Computed values

* ordered YIn0.5Ga1.5N3 (space group No. 157): rev-vdW-DF2 (remark: doubtful: it includes the strain energy of another functional's geometry) energy relative to the composition-weighted average of InGaN2 and YGaN2 in their P3m1 forms 0.577 meV atom⁻¹